formula  space group  system  theory  remark  result  expt.
Li2CaOSe  P4/mmm, no. 123  -  PBEsol  -  lowest Γ-point phonon frequency excluding acoustic modes (imaginary reported as negative) 52.36 cm-1; mean high-frequency relative permittivity 5.036; static refractive index n(0) averaged over directions 2.244; extraordinary minus ordinary refractive index -0.050  -
TaCoRh  C2/m  -1.5% biaxial strain in the (001) plane  PBEsol  -  average volume per atom 13 A^3/atom  -
Mg3Zr4Al  P4/mmm, no. 123  -  r2SCAN  -  density of states within about 0.2 eV of the Fermi energy 0.661 states/eV per atom  -
ordered Mg0.5Cd0.25Zn0.25Se0.5S0.5  C2, no. 5  -  PBEsol+U  -  calculated Eg 1.9 eV  -
Ta2Pd  I4/mcm, no. 140  -  EAM (force field)  -  lowest Γ-point phonon frequency excluding acoustic modes (imaginary reported as negative) 54.58 cm-1  -
AgIn2SnBi  P3m1, no. 156  -  r2SCAN  -  density of states within about 0.2 eV of the Fermi energy 0.442 states/eV per atom  -
laitakarite (Bi4Se2S)  -  at 1.5 gigapascals  r2SCAN+D3(BJ)  -  average volume per atom 29 A^3/atom  -
ZrNbSb  I4/mmm, no. 139  -  PET-OMat-S (machine-learned potential)  -  average volume per atom 21 A^3/atom  -
cubic magnesium dioxide  -  -  MS2  doubtful: it includes the strain energy of another functional's geometry  formation energy per atom -1.9 eV/atom  formation enthalpy = -622 kJ/mol (298 K)
TiNbGe  Pmm2, no. 25  -  SevenNet-0 (machine-learned potential)  -  Hill-averaged shear modulus GH 47.98 GPa; E_Hill 131.5 GPa; νH 0.370; polycrystalline longitudinal sound velocity 5.785 km s⁻¹; polycrystalline transverse sound velocity 2.624 km s⁻¹; Debye temperature derived from elastic moduli 342.9 K  -
InMoO4F  C2/m, no. 12  +1.5% uniaxial deformation along [001]  r2SCAN+rVV10  doubtful: it relaxed to a cell whose proportions differ from the given one's by over 8%  energy difference ΔE with respect to the unstrained lattice 0.082 meV atom⁻¹; applied uniaxial stress (σ > 0 for tension) 0.136 GPa  -
Rb4HgSb2  R-3m, no. 166  -  WC  -  calculated Eg 0.8 eV  -